| crystal | symmetry | case | theory | remark | result |
|---|---|---|---|---|---|
| amorphous Si3N4 with 4.3×10¹⁴ cm⁻² NH2 and 4.3×10¹⁴ cm⁻² NH | - | reaction Ru(chd)(CO)3 → RuC9H8O3(NH2)* (in which the surface's Si-N bond parts, with what it took from the surface in brackets; Ru(chd)(CO)3 = tricarbonyl(1,3-cyclohexadiene)ruthenium) at a full inhibitor layer of acetylacetone (enol) (bound by Hacac + NH2* → C5H7O2* + NH3; 3.4 per nm²), 1.16 nm² cell, gas at 10 Pa | transition-state theory on HSE06-D3(BJ)//r2SCAN+rVV10 | not checked against measurements; from a constrained structure, not a true saddle; its edge-sharing tetrahedra may be unusually reactive; one patch of a glass that a learned potential made; the slab has a lower form; with estimated vibrations | base-10 logarithm of the unimolecular rate constant from the adsorbed state in s⁻¹ at 250 °C -33.6 |
| wurtzite-type AlN with zinc substituted on 8.33% and zirconium on 8.33% of the cation sites | - | (0001) film at 0% biaxial strain, one quasi-random Al40Zn4Zr4N48 cell | PBEsol | the same calculation in r2SCAN+rVV10 missed its lab check | electromechanical coupling coefficient k_t² 9.5 % |
| CF2 adsorbed on Mo(110), with half a layer of O in threefold hollows (2×1) | - | coverage 0.89 per nm², intact | r2SCAN+rVV10 | - | distortion energy of the surface on adsorption 0.18 eV; adsorbate contribution to the deformation energy 0.29 eV; interaction term of the adsorption energy, with adsorbate and surface in their deformed geometries -2.83 eV; nonlocal dispersion component of E_ads -0.27 eV; change in zero-point vibrational energy on adsorption 0.06 eV; highest harmonic wavenumber of the adsorbate 1086 1/cm |
| 4H-silicon carbide | - | Pt interstitial defect (Pt_i), net spin 1 μB at charge +1 and 0 μB at charge 0 | DD-r2SCAN | such values missed their lab check | full width at half maximum of the emission band at 0 K for electron capture at charge +1 0.42 eV; emission linewidth at 0 K for hole capture by the 0 charge state 0.32 eV |
| the gas-phase reaction Be(NEt2)2 → BeH(NEt2) + EtN=CHMe | - | - | PBE0-D3(BJ) | - | absolute wavenumber of the transition state's imaginary normal mode 184 1/cm; TS C-H bond distance (cleaving bond) 2.029 Å; TS Be-N bond distance (cleaving bond) 1.772 Å; Be···H separation in the TS structure for the nascent bond 1.403 Å |
| F loss from RuF2Cl2⁺ to give RuFCl2⁺ in the gas phase | - | - | ωB97M-V//ωB97X-D3(BJ) | not checked against measurements; a ground state's spin is unsure | fragmentation energy at 0 K 2.78 eV |
| gaseous SnHI2⁻ | - | singlet, anion of: hydridodiiodotin | ωB97X-D3(BJ) | - | distance between Sn and H 1.776 Å; distance from central Sn to ligand I 2.806 Å; θ(H–Sn–I) 92 °; angle subtended at Sn by two I atoms 99 ° |
| freestanding (001)-oriented HfO2 thin film 6 cation layers thick, cut from the ferroelectric orthorhombic Pca2_1 phase | - | polar axis c, with 1 H2O taken up on each face and 1 × (H⁺ taken off on the positive face and H⁺ added on the negative face) per 26 Å² cell | LDA on r2SCAN+rVV10 geometries | not checked against measurements | surface energy per unit area (mean of both faces, relative to the crystal and free H2O at 0 K) 0.66 J m⁻²; energy with respect to the bulk monoclinic (P21/c) phase and isolated H2O at 0 K 229.3 meV per cation; total energy of the corresponding bulk phase relative to the bulk m-phase (P21/c) 48.6 meV per cation |
| aqueous-phase reaction of HF, aided by H3O⁺, with the silicon nitride model compound SiF3-NHSiH3 to break the Si–N bond | - | 3 further explicit waters, etchant at 1 mol/L, its parts already together, associative path | r2SCAN-D4/SMD//B3LYP-D4 | this method missed its lab check; the change with temperature is unreliable; rough, as its top isn't a saddle; ωB97M-V's Si-N barriers are far below those from measured etch rates | log10 of the pseudo-first-order Eyring rate constant per bond in s⁻¹ at 80 °C and 1 mol/L preassociated etchant 5.1 |
| zinc-blende ZnSe | F-43m | B on Se's site | HSE06 | - | B–Zn nearest-neighbour bond length for charge -2 2.02 Å; boron displacement from the lattice site in the -2 charge state 0.07 Å |
| isolated C⁰–Y⁰ atom pair | - | lowest electronic state found, head-on collision, by centre-of-mass energy | scalar-relativistic Hartree-Fock | not checked against measurements | distance of closest approach r_0 at E = 3000 eV 0.2489 Å |
| the aqueous equilibrium [TaO(OH)3(H2O)2] + C6H5NO2 ⇌ [TaO(C6H4NO2)(OH)2(H2O)] + 2 H2O | - | ligand, in any protonation state: picolinate | r2SCAN-D4/SMD//B3LYP-D4 with no outer waters | not checked against measurements, and ωB97M-V/SMD's mean absolute error on binding constants is 8.1 log units | log10(K_eq) at T = 25 °C 6.8 |
| the gas-phase dissociation GaF(OH) → GaF + OH | - | - | r2SCAN-D4//ωB97X-D3(BJ) | not checked against measurements | bond cleavage energy at 0 K 2.03 eV |
| SiH3OCH(CH2N(CH3)2)(CH3) adsorbed on Ni/Si-terminated NiSi(010) (axes b < a < c) | - | - | r2SCAN+rVV10//rev-vdW-DF2 | the same calculation in rev-vdW-DF2 missed its lab check | surface binding energy of the adsorbate, E_b (negative if bound) -2.01 eV; formation energy, gas references CH4, NH3, H2O, SiH4 and H2 2.35 eV |
| Ba2MgIr4Ge4 | Cmcm | r2SCAN structure, axes b < a < c | LAK + Boltzmann transport with a constant mean free path | the same calculation in r2SCAN missed its lab check; a component's sign depends on the scattering that is assumed; so anisotropic that a polycrystal's value can lie far from the mean | ordinary low-field Hall coefficient R_H for B ∥ a at 295 K (negative for electrons) 7.08 ×10⁻¹⁰ m³/C; ordinary low-field Hall coefficient R_H for B ∥ b at 295 K (negative for electrons) 7.92 ×10⁻¹⁰ m³/C; ordinary Hall resistivity per unit field ρ_H/B at 295 K for weak B along c (negative for electron-like conduction) 9.94 ×10⁻¹⁰ m³/C; low-field ordinary Hall constant at 295 K, averaged over field directions (positive if hole-like) 8.31 ×10⁻¹⁰ m³/C |
| amorphous Al2O3 on (-201) β-Ga2O3 | - | Al atom (bonded to 6 O at 1.83 to 2.06 Å; 2.2 Å into the amorphous Al2O3 from the interface) in a stack | r2SCAN ΔSCF on HSE06 geometries | atoms' shifts narrowly missed their lab check; one small model of the interface; the glass has partly ordered; the frozen core made Al's shifts 12% off in test molecules | ΔE_B(Al 2p) referenced to the average line position inside the a-Al2O3 layer -0.23 eV |
| Si(111) with one H on each top Si atom | - | etch step (*Si)GeI3 + HF(g) → *SiH + GeI3F(g) (HF breaking the last Ge-Si back bond), 1.15 nm² cell | transition-state theory on RPBE//r2SCAN+rVV10 | r2SCAN+rVV10 missed its lab check on barriers | log10(rate/s⁻¹) per free site, from the gas at 1 Torr and 25 °C -31.4; log10(rate/s⁻¹) per free site, from the gas at 1 Torr and 250 °C -16.7; log10(rate/s⁻¹) per free site, from the gas at 1 Torr and 600 °C -8.7 |
| amorphous InGaZnO4 | - | O atom (bonded to 1 In, 1 Ga and 2 Zn; 3.04 Å from the defect) at an O vacancy (charge 0; the missing O was bonded to 1 In and 3 Zn; nearest metals Zn at 1.7 Å, Zn at 1.9 Å, In at 2.0 Å, Zn at 2.5 Å and Ga at 3.5 Å) | r²SCAN | such values missed their lab check; a learned potential made the glass; it may ionize in a larger cell | ¹⁷O quadrupole coupling C_Q (eQV_zz/h) -2.62 MHz; asymmetry parameter of the nuclear quadrupole interaction 0.67 |
| Mo(N(CH3)2)4(ads) on Mo3Si(110) (Si termination) | - | - | detailed balance with unit sticking on optB88-vdW//rev-vdW-DF2 | the same calculation in rev-vdW-DF2 missed its lab check on binding energies; an adsorbed state has a lower form, perhaps behind a barrier | log10 of the rate constant for desorption in s⁻¹ at 200 °C 3.9; log10 of the rate constant for desorption in s⁻¹ at 300 °C 6.2; log10 of the rate constant for desorption in s⁻¹ at 400 °C 7.9 |
| α-quartz SiO2 | P3221 | Ge on Si's site next to P on Si's site, charge +1, atom: P with 4 O at 1.53 to 1.54 Å, part of the defect | HSE06 ΔSCF on r2SCAN geometries | such values missed their lab check, which had only other elements | P 2p core-level binding energy shift relative to substitutional P on the Si site in charge state +1 -0.15 eV |
| Hf0.5Zr0.5O2 in the polar orthorhombic Pca2_1 structure with Gd replacing 12.5% and Ce replacing 6.25% of the cations, charge-balanced by vacancies on 3.12% of the O sites | - | stress-free, one quasi-random Hf13Zr13Gd4Ce2O62 cell, single domain, axis 1 the long one and 3 along the polarization as counted from fluorite | r2SCAN+rVV10 | not checked against measurements; the polar phase is strongly distorted; a more distorted form of the stress-free polar phase is lower | elastic stiffness constant C11 332 GPa; elastic stiffness constant C22 398 GPa; elastic stiffness constant C33 396 GPa; elastic stiffness constant C23 143 GPa; elastic stiffness constant C13 128 GPa; elastic stiffness constant C12 128 GPa |
| β-Ga2O3 | C2/m | vacancy of O next to a vacancy of O, on the O site with 3 Ga neighbours at a mean 1.91 Å and the O site with 4 Ga neighbours at a mean 2.01 Å, net spin 1 μB at charge +3 and 0 μB at charge +2, in a metastable form at charge +2 | HSE06 | one charge is never the lowest (negative U); the pair isn't bound at some charges | total mass-weighted distortion ΔQ (+3/+2) 5.17 amu^½ Å; maximum displacement of any atom between the q = +3 and q = +2 geometries 0.53 Å |
| N on O's site in amorphous In-Ga-Zn oxide (In:Ga:Zn = 5:1:6) | - | at an O site originally bonded to Ga at 1.83 Å, Zn at 1.90 Å, In at 2.20 Å | DD-PBE0 | a learned potential made the glass; not checked against measurements, and a related check on crystals missed; one site in one model | (1-/1+) thermodynamic transition level below the conduction band edge 0.32 eV; (1-/1+) thermodynamic transition level above the valence band edge 2.45 eV |
| tungsten | Im-3m | in tension along [210], other stresses relaxed | r²SCAN | - | lowest vibrational frequency of a small supercell strained 12.5% in tension (rigid translations removed, imaginary shown as negative) 2.17 THz |
| gaseous Zr(NMe2)4(PH3) | - | - | PBE0-D3(BJ) | - | permanent dipole moment 1.70 D; orbital energy of the HOMO -5.39 eV; calculated frontier orbital energy gap 4.98 eV; zero-point vibrational energy 920.3 kJ mol⁻¹; absolute entropy at 298 K (standard state) 687 J/(mol K); harmonic frequency of the strongest IR band 2952 1/cm |
| zinc-blende Si0.5Ge0.5 | - | Mn on the Si site (MnSi), an ordered alloy, net spin 4 μB at charge -1 and 5 μB at charge -2 | DD-r2SCAN | - | total mass-weighted distortion ΔQ (-1/-2) 1.86 amu^½ Å; maximum displacement of any atom between the q = -1 and q = -2 geometries 0.07 Å |
| CrB-type niobium monoboride | Cmcm | - | RPBE | not checked against measurements | resistivity–mean free path product for transport along a, constant-λ approximation 19.2 ×10⁻¹⁶ Ω m²; ρ₀λ product along b (constant mean free path approximation) 13.0 ×10⁻¹⁶ Ω m²; (ρ₀λ)_c, constant mean free path 12.6 ×10⁻¹⁶ Ω m²; direction-averaged ρ₀λ product (constant mean free path approximation) 14.4 ×10⁻¹⁶ Ω m² |
| product complex of the gas-phase reaction Hf(CH3)2Cp2 + SiH(NH2)3 → HfH(CH3)Cp2 + Si(CH3)(NH2)3 | - | singlet; second reactant: a molecular model of a hydride on nitride; surface modeled: silicon nitride | PBE0-D3(BJ)//ωB97X-D3(BJ) | not checked against measurements | enthalpy relative to the separated reactants at 298 K -60.2 kJ mol⁻¹ |
| gas-phase reaction Si(CH3)3(N(CH3)2) + cyclo[OSiH2OSiH2OSiH2OSiH2] → Si(CH3)3(OSiH2OSiH2OSiH2OSiH2N(CH3)2) | - | second reactant: a molecular model of a siloxane ring of four Si; surface modeled: silica | ωB97M-V//ωB97X-D3(BJ) | not checked against measurements | 298 K reaction enthalpy -36.6 kJ mol⁻¹; free enthalpy of reaction Δ_rG at 100 °C and 1 bar 31.0 kJ mol⁻¹; free enthalpy of reaction Δ_rG at 200 °C and 1 bar 50.0 kJ mol⁻¹; free enthalpy of reaction Δ_rG at 300 °C and 1 bar 69.0 kJ mol⁻¹; free enthalpy of reaction Δ_rG at 400 °C and 1 bar 88.0 kJ mol⁻¹ |
| osmium | P63/mmc | substrate-free layer, 0.69 nm thick, parallel to the (11-20) plane, 5 atomic layers, 300 K, current along [0001] | PBEsol + non-self-consistent spin-orbit coupling on rescaled r2SCAN geometries | not checked against measurements | ballistic Landauer conductance per width 9.60 G₀/nm; area-normalized ballistic conductance 1.09 ×10¹⁵ S/m²; ballistic G/A as a fraction of the bulk value 0.782; conductivity normalised by its bulk value at the same constant τ 0.343 |
| isolated O⁰–Y⁰ atom pair | - | lowest electronic state found, relative to the separate atoms | scalar-relativistic PBE0 | not checked against measurements | interaction potential at an internuclear distance of 0.45 Å 882.7 eV; interaction potential at an internuclear distance of 0.5 Å 657.3 eV; interaction potential at an internuclear distance of 0.6 Å 380.3 eV; interaction potential at an internuclear distance of 0.7 Å 220.1 eV; interaction potential at an internuclear distance of 0.8 Å 125.2 eV; interaction potential at an internuclear distance of 0.9 Å 70.00 eV |
| Al(CH3O)Cl2(a) → Al(CH3O)Cl(a) + Cl(a) on the Al-terminated (110) face of Al3Ta | - | - | r2SCAN+rVV10//rev-vdW-DF2 | this method puts whole depositions too far uphill | reaction energy E_rxn, non-interacting separate adsorbates 0.65 eV |